Computed values

We ran PET-OMAD-S (machine-learned potential) on a sheet of MoSeTe (-3% uniaxial strain along a shortest lattice vector) and found that its strain energy per atom is 9.269 meV per atom and its 2D uniaxial stress σ (positive in tension) is -3.035 N/m.
When silicon(IV) oxide in Cmcm, No. 63 (biaxially strained by +1% in the (100) plane, cell otherwise fixed) is calculated with r2SCAN meta-GGA, the strain energy per atom is 3.085 meV per atom and the ⟨σ_∥⟩ (tension positive) is 2.914 GPa.
We ran DFT-LDA on lithium fluoride (uniaxial strain ε = +0.8% along [001]) and found that its strain energy per atom is 0.060 meV per atom and its uniaxial normal stress (compression negative) is 1.068 GPa.
When ordered Hf0.5Zr0.5S2 in P-3m1, No. 164 ((0001) biaxial strain, ε = +1.5%) is calculated with PBE+D3(BJ), the strain energy per atom is 4.700 meV per atom and the ⟨σ_∥⟩ (tension positive) is 2.353 GPa.
When ordered Sn0.25Ge0.75O2 in Cmmm, No. 65 (uniaxial strain ε = -1.2% along [010]) is calculated with rigid-ion Morse (force field), the strain energy per atom is 2.153 meV per atom and the uniaxial normal stress (compression negative) is -5.767 GPa.
When Co3Ni2Si10 in C2/m (+1% uniaxial strain along [010]) is calculated with MACE-MPA-0 (machine-learned potential), the strain energy per atom is 0.768 meV per atom and the uniaxial normal stress (compression negative) is 1.897 GPa.
We ran PET-OMat-S (machine-learned potential) on In2GaAlN4 in Cm (+1.5% uniaxial strain along [100]) and found that its strain energy per atom is 2.496 meV per atom and its uniaxial normal stress (compression negative) is 3.936 GPa.
When LiCuAg6O4 in C2 (+1% biaxial strain in the (010) plane) is calculated with DFT (PBE), the strain energy per atom is 0.639 meV per atom and the ⟨σ_∥⟩ (tension positive) is 0.763 GPa.
We ran DFT (PBEsol) on S2 Se1 Sn3 in Immm, No. 71 ((100) biaxial strain, ε = -1%) and found that its strain energy per atom is 1.921 meV per atom and its ⟨σ_∥⟩ (tension positive) is -1.127 GPa.
We ran PET-MAD-S 1.6 (machine-learned potential) on Al3 O6 Sc1 in P-3m1, No. 164 (biaxially strained by -3% in the (0001) plane, cell otherwise fixed) and found that its strain energy per atom is 32.13 meV per atom and its ⟨σ_∥⟩ (tension positive) is -19.05 GPa.
When ordered PtGe0.25Si0.75 in Pm, No. 6 (uniaxial strain ε = -2% along [100]) is calculated with PET-OMAD-S (machine-learned potential), the strain energy per atom is 2.146 meV per atom and the uniaxial normal stress (compression negative) is -2.324 GPa.
We ran DFT (PBEsol) on Al1 Nb2 O8 Sc1 in C222, No. 21 ((010) biaxial strain, ε = +2.4%) and found that its strain energy per atom is 13.29 meV per atom and its ⟨σ_∥⟩ (tension positive) is 7.410 GPa.